Cd3Mn2O5 (cadmium manganese oxide) (C2/m) by r2SCAN+U -> magnetization M 0.0 μ_B/atom
TlAlAs2O6 (P312) by r2SCAN+rVV10 -> magnetization M 0.0 μ_B/atom
PbLu2ZnO5 (lead lutetium zinc oxide) (Imm2) by r2SCANh -> magnetization M 0.0 μ_B/atom
Ca-Zn-Ga compound Ca2Zn3Ga (P6_3/mmc) by LDA -> magnetization M 0.0 μ_B/atom
potassium perruthenate (I4_1/a) by r2SCAN -> magnetization M 0.0 μ_B/atom
CoAlCl5 (cobalt aluminum chloride) (C2/c) by r2SCAN+U -> magnetization M 0.0 μ_B/atom
Rb2ScCrF6 (rubidium scandium chromium fluoride) (Fm-3m) by r2SCAN+U (remark: the magnetic order is undecided) -> magnetization M 0.5 μ_B/atom
ferric hydroxide (Pm) by r2SCAN+rVV10 -> magnetization M 0.0 μ_B/atom
tungsten disulfide (P2_1/m) by PBE -> magnetization M 0.0 μ_B/atom
Ag3BiI6 (silver bismuth iodide) (C2) by r2SCAN+rVV10 -> magnetization M 0.0 μ_B/atom
Ca-Mg-Au compound CaMgAu2 (Fm-3m) by r2SCAN -> magnetization M 0.0 μ_B/atom
RbAuI2 (rubidium gold iodide) (C2/m) by r2SCAN+rVV10 -> magnetization M 0.0 μ_B/atom
ZrSe2S (Pnma) by r2SCAN -> magnetization M 0.0 μ_B/atom
GaBS3 (Cc) by r2SCAN -> magnetization M 0.0 μ_B/atom
Zr2N2S (P-3m1) by r2SCAN+rVV10 -> magnetization M 0.0 μ_B/atom
Zr2NbTl (Fm-3m) by PBE -> magnetization M 0.0 μ_B/atom
Li2Ni3Si (lithium nickel silicide) (P6_3/mmc) by r2SCAN -> magnetization M 0.0 μ_B/atom
PtAu (P4/mmm) by r2SCAN -> magnetization M 0.0 μ_B/atom
Zn2Ni3Co2Se7 (C2) by r2SCAN -> magnetization M 0.0 μ_B/atom
Na4CaMo2S6 (C2/m) by r2SCAN -> magnetization M 0.0 μ_B/atom
Cs3TlF6 (Fm-3m) by PBEsol -> magnetization M 0.0 μ_B/atom
MgAu2O4 (magnesium gold oxide) (I4_1/amd) by r2SCAN -> magnetization M 0.0 μ_B/atom
Rb4PtCrSe4 (rubidium platinum chromium selenide) (P2_1) by PBE -> magnetization M 0.0 μ_B/atom
Ti2RhH2 (titanium rhodium hydride) (I4/mmm) by r2SCAN+D3 -> magnetization M 0.1 μ_B/atom
ZrNbVB6 (zirconium niobium vanadium boride) (P6mm) by PBE -> magnetization M 0.0 μ_B/atom
Ca-La-Ru compound CaLa2Ru (Pnma) by r2SCAN -> magnetization M 0.0 μ_B/atom
MgCr3O6 (magnesium chromium oxide) (R3) by r2SCAN (remark: the magnetic order is undecided) -> magnetization M 0.0 μ_B/atom
LuY2O4Br (Cmcm) by HSE06 -> magnetization M 0.0 μ_B/atom
barium zirconium borate (R-3m) by r2SCANh -> magnetization M 0.0 μ_B/atom
HfPdAl (Pnma) by r2SCAN -> magnetization M 0.0 μ_B/atom
BiGaO3 (bismuth gallium oxide) (Cm) by vdW-DF3-opt2 -> magnetization M 0.0 μ_B/atom
EuIr4In2Ge4 (europium iridium indium germanide) (I-42m) by r2SCAN -> magnetization M 0.0 μ_B/atom